Calculated properties

Formula	System	Method	Remark	Transition-state Bader charge q of the reacting oxygen atom [e]	Transition-state Bader charge q of the reacting silicon atom [e]	Transition-state Bader charge q of the reacting fluorine atom [e]	Transition-state Bader charge q of the reacting nitrogen atom [e]
amorphous SiO2 with 4.1 F per nm²	etch step (*O)3SiF + FNO(g) → (*O)2SiF2 + *ONO (FNO breaking the Si-O back bond), at the Si that starts bonded to F at 1.56, O at 1.61, O at 1.62 and O at 1.64 Å, whose 1.64 Å bond breaks, 1.45 nm² cell	r2SCAN+rVV10	one patch of a glass that a learned potential made; one site of one small amorphous model; the surface is metastable, as it has a lower form; charges from the smooth valence density	-1.34	3.28	-0.79	1.00